DFT results

Within r²SCAN, rhodium trifluoride (space group R-3c) is found to have a fractional contribution of intermode tunnelling to κph at room temperature from the phonon Boltzmann equation in r2SCAN of 2 %, a r2SCAN anisotropy ratio (max/min) of the lattice thermal conductivity κL at room temperature of 1.6, a lattice thermal conductivity along the least conductive direction at room temperature (r2SCAN) of 21.90 W/(m·K), a mean phonon Γ/ω (r2SCAN, 300 K) of 1.7 %, a maximum directional lattice thermal conductivity at room temperature from the Boltzmann transport equation with r2SCAN of 34.86 W/(m·K) and a Λ at κ_cum/κL = 0.5 (r2SCAN phonon BTE, 300 K) of 64.8 nm.

CeN2Ra (space group P6_3/mmc) was studied in r²SCAN, where its fractional contribution of intermode tunnelling to κph at room temperature from the phonon Boltzmann equation in r2SCAN equals 16 %, its r2SCAN anisotropy ratio (max/min) of the lattice thermal conductivity κL at room temperature equals 1.1, its lattice thermal conductivity along the least conductive direction at room temperature (r2SCAN) equals 1.93 W/(m·K), its mean phonon Γ/ω (r2SCAN, 300 K) equals 7.8 %, its maximum directional lattice thermal conductivity at room temperature from the Boltzmann transport equation with r2SCAN equals 2.10 W/(m·K) and its Λ at κ_cum/κL = 0.5 (r2SCAN phonon BTE, 300 K) equals 4.6 nm.

thorium titanate (space group C2/c) was studied in r²SCAN, where its fractional contribution of intermode tunnelling to κph at room temperature from the phonon Boltzmann equation in r2SCAN equals 14 %, its ratio of κL in the most conductive direction to that in the least conductive at room temperature (Boltzmann transport, r²SCAN) equals 1.76, its lattice thermal conductivity along the least conductive direction at room temperature (BTE, r2SCAN) equals 3.16 W/(m·K), its average phonon linewidth-to-frequency ratio at room temperature from the Boltzmann transport equation with r2SCAN equals 3.0 %, its maximum directional lattice thermal conductivity at room temperature from the Boltzmann transport equation with r2SCAN equals 5.56 W/(m·K) and its Λ at κ_cum/κL = 0.5 (r2SCAN phonon BTE, 300 K) equals 37.6 nm.

Within Boltzmann equation in r²SCAN, CHo2N2O2 (space group P-3m1) is found to have a fractional contribution of intermode tunnelling to κph at room temperature from the phonon Boltzmann equation in r2SCAN of 2 %, an average lattice thermal conductivity at room temperature (r2SCAN) of 9.03 W/(m·K), a ratio of κL in the most conductive direction to that in the least conductive at room temperature (Boltzmann transport, r²SCAN) of 1.87, a lattice thermal conductivity along the least conductive direction at room temperature (BTE, r2SCAN) of 5.71 W/(m·K) and a mean phonon Γ/ω (r2SCAN, 300 K) of 1.8 %.

CaCo2O6Pt (space group C2) was studied in Boltzmann equation in r²SCAN, where its fractional contribution of intermode tunnelling to κph at room temperature from the phonon Boltzmann equation in r2SCAN equals 1 % and its direction-averaged lattice contribution to the thermal conductivity at room temperature from Boltzmann transport theory at the r2SCAN level equals 20.48 W/(m·K).

Within Boltzmann equation in r²SCAN, InNaS2 (space group R-3m) is found to have a fractional contribution of intermode tunnelling to κph at room temperature from the phonon Boltzmann equation in r2SCAN of 6 %, an average lattice thermal conductivity at room temperature (r2SCAN) of 2.87 W/(m·K), a ratio of κL in the most conductive direction to that in the least conductive at room temperature (Boltzmann transport, r²SCAN) of 1.80, a lattice thermal conductivity along the least conductive direction at room temperature (BTE, r2SCAN) of 1.87 W/(m·K) and an average phonon linewidth-to-frequency ratio at room temperature from the Boltzmann transport equation with r2SCAN of 3.7 %.

Within Boltzmann equation in r²SCAN, AlF6LiYb (space group P-31c) is found to have a fractional contribution of intermode tunnelling to κph at room temperature from the phonon Boltzmann equation in r2SCAN of 12 % and a direction-averaged lattice contribution to the thermal conductivity at room temperature from Boltzmann transport theory at the r2SCAN level of 2.71 W/(m·K).

Within Boltzmann equation in r²SCAN, ZnTiN2 (space group Pna21) is found to have a fractional contribution of intermode tunnelling to κph at room temperature from the phonon Boltzmann equation in r2SCAN of 1 %, a direction-averaged lattice contribution to the thermal conductivity at room temperature from Boltzmann transport theory at the r2SCAN level of 24.80 W/(m·K), a ratio of κL in the most conductive direction to that in the least conductive at room temperature (Boltzmann transport, r²SCAN) of 1.02, a lattice thermal conductivity along the least conductive direction at room temperature (r2SCAN) of 24.70 W/(m·K) and an average phonon linewidth-to-frequency ratio at room temperature from the Boltzmann transport equation with r2SCAN of 1.2 %.